Compound	Theory	Remark	Thermodynamic energy threshold E_thr at 0 K [eV]
the gas-phase dissociative ionization e⁻ + ZrCl3(OSiMe3) → ZrCl3⁺ + OSiMe3 + 2 e⁻	ωB97M-V//ωB97X-D3(BJ)	not checked against measurements	13.65
formation of the Mo(CO)₅⁺/H⁻ ion pair in electron collisions with free MoH(CO)₅ molecules	ωB97M-V//ωB97X-D3(BJ)	not checked against measurements; far from the other functionals	8.82